Computed values

Crystal & System & Functional & Remark & Shortest Sn(adsorbate)-As(surface) bond length [Å] & Shortest N(adsorbate)-Ga(surface) bond length [Å] & Maximum adsorption-induced Sn–N bond length change [Å] & Maximum adsorption-induced C–N bond length change [Å] & Maximum adsorption-induced C–H bond length change [Å] \\
\hline
Sn(NMe2)4 adsorbed on bare GaAs(110) & adsorbed as the whole molecule, 0.74 per square nanometre & r2SCAN+rVV10 & partly dissociated, with a bond stretched by over 18% & 2.65 & 2.02 & 0.512 & -0.021 & -0.016 \\